Computed values

- a-SiO$_{2}$ with a surface OH coverage of 4.1 per nm², reaction O-H* + MoO2Cl2 → O-MoO2Cl* + HCl at a full inhibitor layer of butyl(dimethylamino)dimethylsilane (bound by SiMe2(nBu)(NMe2) + H* → SiC6H15* + C2H7N; 2.1 per nm²), less one molecule per cell,, 1.45 nm² supercell: rev-vdW-DF2//r2SCAN+rVV10 (remark: not checked against measurements; one patch of a glass that a learned potential made; the slab has a lower form) ΔE‡ relative to the separated reactants 0.19 eV, activation barrier from the adsorbed state 0.72 eV, E(adsorbed products) − E(separated reactants) -0.31 eV, reaction energy to the fully separated products, referenced to the separated reactants 0.03 eV